We ran rev-vdW-DF2 on the reaction Ru(dmpd)2* → Ru(CH3C(CH2)CHC(CH2)CH2)(dmpd)* + H* on Ru(10-15) precovered with 1.2 dmpd per nm² (1.69 nm² cell, dmpd: 2,4-dimethylpentadienyl) and found that its C–H distance in the transition state, breaking bond is 1.51 Å, its abs(ν_imag) at the TS, rigid slab is 646 1/cm, its q_Bader(ads) at the TS is -1.04 e and its zero-point vibrational energy correction to the forward reaction barrier is -0.14 eV.

When Rh(CH₂CHCH₂)(CO)₂(ad) → Rh(CH₂CHCH)(CO)₂(ad) + H(ad) on Al/Rh-terminated RhAl(110) precovered with CH₃CH(CH₂)CH₃ at 2.0 × 10¹⁴ cm⁻² (in-plane cell area 1.01 nm²) is calculated with rev-vdW-DF2 (remark: the barrier may be too high, as the path starts above the reactants' lowest state), the C–H distance in the transition state, breaking bond is 1.63 Å, the abs(ν_imag) at the TS, rigid slab is 773 1/cm, the q_Bader(ads) at the TS is -1.05 e and the zero-point vibrational energy correction to the forward reaction barrier is -0.18 eV.

When the reaction Ni(acac)2* → Ni(CH3C(O)CC(CH3)O)(acac)* + H* on Al/Ni-terminated NiAl(110) precovered with 3.0 C2H5 per nm² (1.64 nm² cell, acac: acetylacetonate) is calculated with rev-vdW-DF2, the C–H distance in the transition state, breaking bond is 1.58 Å, the abs(ν_imag) at the TS, rigid slab is 861 1/cm, the q_Bader(ads) at the TS is -1.46 e and the zero-point vibrational energy correction to the forward reaction barrier is -0.13 eV.

When the reaction NiCp2* → Ni(cyclo[CCHCHCHCH])(Cp)* + H* on Ni/Si-terminated NiSi(111) precovered with 7.8 Ni per nm² (in-plane cell area 1.54 nm²) is calculated with rev-vdW-DF2 (remark: the barrier may be far too high, as the path may not begin at the reactant's lowest pose), the C–H distance in the transition state, breaking bond is 1.61 Å, the abs(ν_imag) at the TS, rigid slab is 677 1/cm, the q_Bader(ads) at the TS is -0.60 e and the zero-point vibrational energy correction to the forward reaction barrier is -0.16 eV.

When the decomposition of surface-bound Ir(CH₂CHCH₂)₃ to surface-bound Ir(CH₂CHCH₂)₂(CH₂CCH₂) and H on Ir(111) with 5.6 coadsorbed NH per nm² (in-plane cell area 1.61 nm²) is calculated with rev-vdW-DF2 (remark: the layer has a lower arrangement that the search missed; the search may have missed a lower arrangement of the layer), the C–H distance in the transition state, breaking bond is 1.56 Å, the abs(ν_imag) at the TS, rigid slab is 658 1/cm, the q_Bader(ads) at the TS is -0.10 e and the zero-point vibrational energy correction to the forward reaction barrier is -0.18 eV.

We ran rev-vdW-DF2 on the transfer of one hydrogen atom from (CH₃)₃CNH₂* to the surface, leaving CH₃C(CH₂)(CH₃)NH₂*, on Mo(110) initially covered with 2.3 Cp rings/nm² (in-plane cell area 1.75 nm²) and found that its C–H distance in the transition state, breaking bond is 1.52 Å, its abs(ν_imag) at the TS, rigid slab is 1090 1/cm, its q_Bader(ads) at the TS is -0.36 e and its zero-point vibrational energy correction to the forward reaction barrier is -0.17 eV.

When the reaction Ti(CH3)2Cp2* → Ti(cyclo[CCHCHCHCH])(CH3)2(Cp)* + H* on Si-terminated C54-TiSi2(111) precovered with 2.8 (Cp) per nm² (in-plane cell area 1.82 nm²) is calculated with rev-vdW-DF2 (remark: the surface itself rearranges), the C–H distance in the transition state, breaking bond is 1.41 Å, the abs(ν_imag) at the TS, rigid slab is 670 1/cm, the q_Bader(ads) at the TS is -1.02 e and the zero-point vibrational energy correction to the forward reaction barrier is -0.12 eV.

When CF₃CHO* → CF₃CO* + H* on Rh(100) is calculated with rev-vdW-DF2, the C–H distance in the transition state, breaking bond is 1.47 Å, the abs(ν_imag) at the TS, rigid slab is 605 1/cm, the q_Bader(ads) at the TS is -0.66 e and the zero-point vibrational energy correction to the forward reaction barrier is -0.11 eV.

When the reaction CH2CCHCCH2* → CH2CCHCCH* + H* on Al/Cu-terminated η2-CuAl(001) (axes b < c < a) is calculated with rev-vdW-DF2, the C–H distance in the transition state, breaking bond is 1.80 Å, the abs(ν_imag) at the TS, rigid slab is 904 1/cm, the q_Bader(ads) at the TS is -2.95 e and the zero-point vibrational energy correction to the forward reaction barrier is -0.21 eV.

We ran rev-vdW-DF2 on the surface reaction CH₂C(O)CCHCHC(ads) + O(ads) → CHC(O)CCHCHC(ads) + OH(ads) on Pt(111) and found that its C–H distance in the transition state, breaking bond is 1.35 Å, its transition-state H–O distance for the bond being formed is 1.25 Å, its abs(ν_imag) at the TS, rigid slab is 1323 1/cm, its q_Bader(ads) at the TS is -0.82 e and its zero-point vibrational energy correction to the forward reaction barrier is -0.15 eV.

When the reaction Zr(CH3O)(MeCp)2(CH3)* → Zr(cyclo[C(CH2)CHCHCHCH])(CH3O)(MeCp)(CH3)* + H* on Si-terminated ZrSi2(021) (axes c < a < b) is calculated with rev-vdW-DF2, the C–H distance in the transition state, breaking bond is 1.69 Å, the abs(ν_imag) at the TS, rigid slab is 721 1/cm, the q_Bader(ads) at the TS is -0.74 e and the zero-point vibrational energy correction to the forward reaction barrier is -0.19 eV.

We ran rev-vdW-DF2 on the reaction Ni(CH2CHCH2)(Cp)* → Ni(CH2CCH2)(Cp)* + H* on Ni-terminated δ-Ni2Si(100) (axes b < a < c) precovered with 3.8 Cl per nm² (in-plane cell area 1.05 nm²) (remark: the layer rearranges into a higher form than its reference, and a lower one may exist) and found that its C–H distance in the transition state, breaking bond is 1.86 Å, its abs(ν_imag) at the TS, rigid slab is 437 1/cm, its q_Bader(ads) at the TS is -0.29 e and its zero-point vibrational energy correction to the forward reaction barrier is -0.17 eV.

When the reaction TiCpCl3* → Ti(cyclo[CCHCHCHCH])Cl3* + H* on Al-terminated γ-TiAl(110) precovered with 6.6 H per nm² (in-plane cell area 1.37 nm²) is calculated with rev-vdW-DF2 (remark: the layer has a lower arrangement that the search missed; counts from the reactant's rearranged layer; the top may be too high, as its layer is in a higher form than the reactant's), the C–H distance in the transition state, breaking bond is 1.60 Å, the abs(ν_imag) at the TS, rigid slab is 1048 1/cm, the q_Bader(ads) at the TS is -2.44 e and the zero-point vibrational energy correction to the forward reaction barrier is -0.20 eV.

When the reaction Cu(cod)* → Cu(cyclo[CH2CH2CHCHCH2CHCHCH])* + H* on Al/Cu-terminated θ-CuAl2(101) (cod: 1,5-cyclooctadiene) is calculated with rev-vdW-DF2, the C–H distance in the transition state, breaking bond is 1.66 Å, the abs(ν_imag) at the TS, rigid slab is 431 1/cm, the q_Bader(ads) at the TS is -1.22 e and the zero-point vibrational energy correction to the forward reaction barrier is -0.20 eV.

We ran rev-vdW-DF2 on the reaction W((CH3)3CN)2(N(CH3)2)2* → W((CH3)3CN)2(CH3NCH2)(N(CH3)2)* + H* on Si-terminated tetragonal WSi2(112) and found that its C–H distance in the transition state, breaking bond is 1.80 Å, its abs(ν_imag) at the TS, rigid slab is 680 1/cm and its q_Bader(ads) at the TS is -1.14 e.

When the reaction (MeCp)* → cyclo[C(CH2)CHCHCHCH]* + H* on Hf/N-terminated HfN(100) is calculated with rev-vdW-DF2, the C–H distance in the transition state, breaking bond is 1.63 Å, the abs(ν_imag) at the TS, rigid slab is 1033 1/cm, the q_Bader(ads) at the TS is -1.19 e and the zero-point vibrational energy correction to the forward reaction barrier is -0.17 eV.